Simulation summary

PBEsol ΔSCF on HSE06 geometries gives a Si atom (bonded to 3 Si at 2.35 to 2.36 Å; 0.0 Å from the defect's centre; 0.7 Å into the Si from the interface) at a Si dangling bond (backed by three Si, a centre of the Pb family) (charge -1; 0.7 Å into the Si from the interface) in a stack of SiO2/Si(111) interface (remark: atoms' shifts narrowly missed their lab check; one small model of the interface; the frozen core made Si's shifts 12% too large in test molecules) a core-level Si 2p binding-energy shift (relative to the mean line inside the Si without the defect) of -1.37 eV, an initial-state part of the Si 2p shift (relative to the mean line inside the Si without the defect) of -1.36 eV and a final-state (screening) part of the Si 2p shift (relative to the mean line inside the Si without the defect) of -0.01 eV.
PBEsol ΔSCF on HSE06 geometries predicts that a Si atom (bonded to 3 C at 1.87 to 1.93 Å and 1 Si at 2.44 Å; 2.1 Å from the defect's centre; 0.7 Å into the 4H-SiC from the interface) at an O vacancy with added H (charge +1; 0.7 Å into the amorphous SiO2 from the interface) in a stack of SiO2 on 4H-SiC(11-20) (remark: atoms' shifts narrowly missed their lab check; one small model of the interface; the passivant doesn't stay bonded at the defect; the frozen core made Si's shifts 12% too large in test molecules) has a core-level Si 2p binding-energy shift (relative to the same atom without the defect) of 0.11 eV, an initial-state part of the Si 2p shift (relative to the same atom without the defect) of 0.50 eV and a final-state (screening) part of the Si 2p shift (relative to the same atom without the defect) of -0.39 eV.
PBEsol ΔSCF on r2SCAN geometries predicts that N_O–N_O in disilicon dinitride oxide (space group Cmc21, #36) (charge +2, atom: Si with 4 N at 1.68 to 1.95 Å, 1.9 Å from the defect) (remark: such values missed their lab check; the frozen core may make Si's shifts 10 to 20% too large; less sure, as charge may have moved towards the hole) has a core-level Si 2p binding-energy shift (relative to the perfect crystal) of 1.40 eV.
HSE06 ΔSCF predicts that a Si atom (bonded to 1 H at 1.48 Å, 2 N at 1.64 to 1.71 Å and 1 O at 1.77 Å; 2.3 Å from the defect's centre; 3.7 Å into the amorphous Si2N2O from the interface) at an N vacancy (charge +1; 2.7 Å into the amorphous Si2N2O from the interface) in a stack of Si2N2O/Si(001) interface (remark: atoms' shifts narrowly missed their lab check; one small model of the interface; atoms move off their sites; the frozen core made Si's shifts 12% too large in test molecules) has a core-level Si 2p binding-energy shift (relative to the same atom without the defect) of 1.03 eV.